Computed values

At the r2SCAN level, α-P3N5 (C2/c) shows an elastic constant (C46) of -33.7 GPa. According to r²SCAN+rVV10, KCeFeSe3 (Cmcm) has a volume of 28.0 Å³/atom. According to r²SCAN+rVV10, PbSnH2Cl8 (C2/m) has an electron density of states mass of 6.5 m_e, an effective density of conduction states at 300 K of 4.1e+20 per cm³, a distance to the next conduction band of 1.03 eV, a hole mass of 1.4 m_e, a hole density of states mass of 4.7 m_e and an effective density of valence states at 300 K of 2.5e+20 per cm³. At the HSE06 level, Na2BiCrF8 (Cmmm) shows a calculated band gap of 4.49 eV. At the r2SCAN level, Ta3WMo4 (P4/mmm) shows a nearest neighbours (W–Mo) of 2.74 Å and a nearest neighbours (Ta–Mo) of 2.77 Å. According to r2SCAN, V3MoS6 (P6322) has a states at the Fermi level per eV per atom of its element (Mo 4d) of 0.15, a states at the Fermi level per eV per atom of its element (V 3d) of 0.034 and a states at the Fermi level per eV per atom of its element (S 3p) of 0.004. According to r2SCAN, ordered W0.0625Mo0.9375 (Cmmm) has a nearest neighbours (Mo–Mo) of 2.73 Å and a nearest neighbours (W–Mo) of 2.73 Å. According to r²SCAN+rVV10, Y6Sb2TeSe3 (C2/m) has a volume of 26.4 Å³/atom. According to r²SCAN + SOC, MgAlIO6 (P-31c) has a valence spin splitting of 0.00 meV, a valence spin splitting coefficient α of 0.00 eV Å, a conduction spin splitting of 0.00 meV and a conduction spin splitting coefficient α of 0.00 eV Å. According to r²SCAN+rVV10, Pb(IO3)2 (Pbcn) has a field gradient Vzz (Pb) of -13.8 ×10²¹ V/m², a field gradient's asymmetry (Pb) of 0.38, a field gradient Vzz (I) of -55.2 ×10²¹ V/m², a field gradient's asymmetry (I) of 0.11, a quadrupole coupling size (I) of 919 MHz and a highest NQR line (I) of 275 MHz. According to r2SCAN, YPdGe2 (R-3m) has a mean Bader basin volume (Y) of 16.0 Å³, a mean Bader basin volume (Pd) of 19.7 Å³ and a mean Bader basin volume (Ge) of 20.6 Å³. According to r2SCAN, ordered Hf0.25Zr0.75 (Imm2) has a formation energy of 0.01 eV/atom. At the r2SCAN level, Ti4C2O (C2/m) shows a field gradient Vzz (C) of 0.18 ×10²¹ V/m², a field gradient's asymmetry (C) of 0.86, a field gradient Vzz (O) of -2.06 ×10²¹ V/m², a field gradient's asymmetry (O) of 0.72, a quadrupole coupling size (O) of 1.28 MHz and a highest NQR line (O) of 0.354 MHz. At the r²SCAN+U level, CoTi(PO4)2 (P1) shows an electron effective mass of 26.00 m_e. At the r²SCAN+U level, MgVF5 (C2/c) shows a calculated least direct gap of 1.94 eV. According to HSE06, RbInUBr6 (P-31c) has a calculated least direct gap of 2.55 eV. At the r²SCAN+rVV10 level, La2NiBi4 (P-4m2) shows a states at the Fermi level per eV per atom of its element (La 5d) of 0.43, a states at the Fermi level per eV per atom of its element (La 4f) of 0.094, a states at the Fermi level per eV per atom of its element (Ni 3d) of 0.73, a states at the Fermi level per eV per atom of its element (Bi 6s) of 0.018 and a states at the Fermi level per eV per atom of its element (Bi 6p) of 0.40. At the r2SCAN level, BaSrAg2In2 (P-3m1) shows an elastic constant (C11) of 66.9 GPa, an elastic constant (C12) of 41.3 GPa, an elastic constant (C13) of 26.4 GPa, an elastic constant (C33) of 34.0 GPa, an elastic constant (C44) of 16.8 GPa and an elastic constant (C14) of 0.6 GPa. At the r2SCAN level, Sc8Se3S4 (C2/m) shows a formation energy of -1.83 eV/atom. According to r²SCAN shifted to the HSE06 gap, CaCuTeO5 (C2/c) has a refractive index at long wavelengths of 1.93, an electronic permittivity of 3.72, a refractive index at 589 nm of 1.99, a birefringence at long wavelengths of 0.117, a birefringence at 589 nm of 0.143 and a Abbe number of 20. At the r2SCAN level, La2TiPd3As4 (P-4m2) shows a magnetisation of 0.072 T and a spin polarisation at Fermi level of 50 %. According to r²SCAN+rVV10, K2Er2PaS6 (C2/m) has a net moment without 4f moments of 1 μB per formula unit and a magnetisation without 4f moments of 0.038 T. At the r2SCAN level, La2MgRh4As3 (P-4m2) shows a volume of 18.6 Å³/atom. At the r2SCAN level, ThScZn2Ga2 (P-3m1) shows a states at the Fermi level of 0.45 per eV per atom. At the r²SCAN+U level, KUPuCl6 (P-31c) shows a magnetisation of 0.34 T. At the r2SCAN level, the 99Ru Mössbauer spectrum of MnRu5Ga4 (P4/mmm) shows a mean isomer shift against Ru metal of -0.48 mm/s. At the r2SCAN level, Y6Ru2Ag (Immm) shows an interband ε2 (0.5 eV) of 72, an interband ε2 (0.75 eV) of 46, an interband ε2 (1 eV) of 36, an interband ε2 (1.25 eV) of 34, an interband ε2 (1.5 eV) of 24 and an interband ε2 (2 eV) of 20. At the r²SCAN+rVV10 level, CsGeAt3 (R3m) shows a nearest neighbours (Ge–At) of 2.84 Å and a nearest neighbours (Cs–At) of 4.26 Å. At the r2SCAN level, Sc3S2 (R-3c) shows a resistivity times mean free path along worst axis of 24.3 ×10⁻¹⁶ Ω m². According to r²SCAN+U, Ni2MnTi3(PO4)6 (R3) has an elastic constant (C11) of 235 GPa, an elastic constant (C12) of 110 GPa, an elastic constant (C13) of 85.2 GPa, an elastic constant (C33) of 187 GPa, an elastic constant (C44) of 53.1 GPa and an elastic constant (C14) of -1.5 GPa. According to r2SCAN, ordered NiGa0.8Al0.2 (P4/mmm) has a bulk modulus of 178 GPa. According to r²SCAN shifted to the HSE06 gap, Th2AmO6 (P-3m1) has a calculated onset above band gap of 0.45 eV, an onset of direct absorption at 10 per μm of 3.69 eV, a direct absorption at 589 nm of 0.00 per μm and an efficiency of an ideal solar cell 0.5 μm thick by direct absorption of 5.5 %.